ωB97X-D3(BJ) gives gaseous borazine a zero-point energy correction of 2.554 eV.
ωB97X-D3(BJ) gives gaseous ZnF(acac)⁻ (doublet, anion of: (acetylacetonato)fluorozinc) a zero-point energy correction of 3.043 eV.
ωB97X-D3(BJ) predicts that gaseous MoFCl4⁺ (singlet, cation of: tetrachlorofluoromolybdenum) has a zero-point energy correction of 0.234 eV, a minimum harmonic frequency ω_min of 64 1/cm and an ω_max (harmonic) of 710 1/cm.
ωB97X-D3(BJ) gives gaseous Al(NEt2) (name: (diethylamido)aluminium) a zero-point energy correction of 3.794 eV.
ωB97X-D3(BJ) predicts that gaseous SOCl⁻ (triplet, anion of: chlorooxosulfur) (remark: a ground state's spin is unsure) has a zero-point energy correction of 0.090 eV.
ωB97X-D3(BJ) gives gaseous SI2⁺ (doublet, cation of: sulfur diiodide) a zero-point energy correction of 0.058 eV.
ωB97X-D3(BJ) gives gaseous GaFI (name: fluoroiodogallium) a zero-point energy correction of 0.063 eV.
ωB97X-D3(BJ) gives gaseous SiHEt2 (name: diethylhydridosilicon) a zero-point energy correction of 3.805 eV.
ωB97X-D3(BJ) predicts that gaseous Ir(C5Me5)(C2H4)2 (name: bis(ethylene)(pentamethylcyclopentadienyl)iridium) has a zero-point energy correction of 9.115 eV.
ωB97X-D3(BJ) gives gaseous Ru(C6H6) (name: (benzene)ruthenium) a zero-point energy correction of 2.795 eV.
ωB97X-D3(BJ) gives gaseous GeH2(OH)2 (name: dihydroxygermane) a zero-point energy correction of 1.194 eV, a minimum harmonic frequency ω_min of 213 1/cm and an ω_max (harmonic) of 3900 1/cm.
ωB97X-D3(BJ) gives gaseous InMe2(nPr) (name: dimethyl(propyl)indium) a zero-point energy correction of 4.467 eV.
ωB97X-D3(BJ) gives gaseous HfCpCl2 (name: dichloro(cyclopentadienyl)hafnium) a zero-point energy correction of 2.370 eV.
ωB97X-D3(BJ) predicts that gaseous InMeBr2⁺ (doublet, cation of: dibromo(methyl)indium) has a zero-point energy correction of 1.027 eV, a minimum harmonic frequency ω_min of 24 1/cm and an ω_max (harmonic) of 3211 1/cm.
ωB97X-D3(BJ) predicts that gaseous Ru(CO)4(N2)⁻ (doublet, in loosely held pieces, anion of: tetracarbonyl(dinitrogen)ruthenium) has a zero-point energy correction of 1.022 eV.
ωB97X-D3(BJ) gives gaseous Sn(NMe2)⁻ (triplet, anion of: (dimethylamido)tin) a zero-point energy correction of 2.176 eV.
ωB97X-D3(BJ) gives gaseous SiF2(OH)2⁺ (doublet, cation of: difluorodihydroxysilane) a zero-point energy correction of 0.931 eV, a minimum harmonic frequency ω_min of 219 1/cm and an ω_max (harmonic) of 3706 1/cm.
ωB97X-D3(BJ) gives gaseous BMe3(NH3) (name: amminetrimethylboron) a zero-point energy correction of 4.223 eV.
ωB97X-D3(BJ) gives gaseous CoOBr⁻ (quartet, anion of: bromooxocobalt) a zero-point energy correction of 0.085 eV.
ωB97X-D3(BJ) predicts that gaseous Si(nBu)Cl3⁺ (doublet, cation of: butyltrichlorosilane) has a zero-point energy correction of 3.458 eV.
ωB97X-D3(BJ) gives gaseous SnH⁻ (triplet, anion of: tin monohydride) a zero-point energy correction of 0.098 eV and a harm. freq. of 1573 1/cm.
ωB97X-D3(BJ) gives gaseous SiMe(OH)3 (name: trihydroxy(methyl)silane) a zero-point energy correction of 2.186 eV.
ωB97X-D3(BJ) gives gaseous ReF3 (name: rhenium trifluoride) a zero-point energy correction of 0.168 eV.
ωB97X-D3(BJ) predicts that gaseous SbCl2(OMe)⁺ (doublet, cation of: dichloro(methoxo)antimony) has a zero-point energy correction of 1.119 eV, a minimum harmonic frequency ω_min of 33 1/cm and an ω_max (harmonic) of 3175 1/cm.